Computed values

formula, symmetry, functional, formation energy [eV/atom]
cubic Ba2TlBi, Fm-3m, r2SCAN meta-GGA, -0.74
KLaPdO3, C2/m, r²SCAN+rVV10, -2.22
rhombohedral AuGeTe2, R-3m, r2SCAN meta-GGA, 0.00
rhombohedral Li5Pb2, R-3m, r2SCAN meta-GGA, -0.39
monoclinic Tl4Sn2SiO3(PO4)2, P21, r²SCAN+rVV10, -1.91
rhombohedral As3P, R-3m, r2SCAN meta-GGA, 0.03
KCrO2, R-3m, r²SCAN+U+rVV10, -2.16
SrY2O4, Pnma, r2SCAN meta-GGA, -3.63